First-principles data

DFT-LDA gives Rb2TlInTe2 (Pm) an E_form of -0.6 eV/atom.

r2SCAN meta-GGA gives tetragonal Hf4CB3 (P4/mmm, #123) an E_form of -0.6 eV/atom.

PET-OMat-S (machine-learned potential) predicts that tetragonal AgSb2Sn (P4mm, #99) has an E_form of 0.2 eV/atom.

PET-OMat-S (machine-learned potential) predicts that orthorhombic Al2Cu (Cmcm, #63) has an E_form of -0.1 eV/atom. When Al2Cu (I4/mcm) is measured, the formation enthalpy is -9.75 kcal/mol, or -0.141 eV/atom (298 K).

optPBE-vdW gives Mg2TiO4 (Imma) (remark: doubtful: it includes the strain energy of another functional's geometry) an E_form of -3.1 eV/atom. Measurements on Mg2TiO4 (Fd-3m) find a formation enthalpy of -2164 kJ/mol (298 K).

PET-OMAD-S (machine-learned potential) predicts that Hf4AsPTe4 (C2/m) (remark: doubtful: it includes the strain energy of another functional's geometry) has an E_form of -1.0 eV/atom.

MACE-MPA-0+D3(BJ) (machine-learned potential) gives YGaO3 (Pcca) an E_form of -2.9 eV/atom.

rVV10 gives tetragonal MoVO5 (P4/n, #85) an E_form of -2.3 eV/atom.

RPA@PBEsol gives rhombohedral Co3Ru (R-3m, #166) (remark: doubtful: it includes the strain energy of another functional's geometry) an E_form of 0.1 eV/atom.

AM05 predicts that monoclinic Cd3BeTe4 (Cm, #8) has an E_form of -0.3 eV/atom.

GAM predicts that trigonal Ru3Ge2 (P-3m1, #164) has an E_form of 0.0 eV/atom.

r²SCAN+D4 predicts that orthorhombic AlGa3InP5 (Imm2, #44) has an E_form of -0.5 eV/atom.